Computed values

GGA-PBEsol predicts that the (101̄1) surface of Co₃Ni₂ (R3̄m, rhombohedral) (8.5 Å film) has a D(E) averaged from about 0.2 eV below to about 0.2 eV above E_F of 1.157 states/eV per atom, a spin polarization near the Fermi level of -72.72 % and a largest local spin magnetic moment μ_spin of 1.874 μB.
DFT-LDA gives neutral antisite vanadium on the Hf sublattice (next to 1 C and 5 N) in Hf₃VCN₃ (Amm2, orthorhombic) (32-atom cell, from the pure elements) (remark: doubtful: it includes the strain energy of another functional's geometry) an energy of formation of 2.54 eV.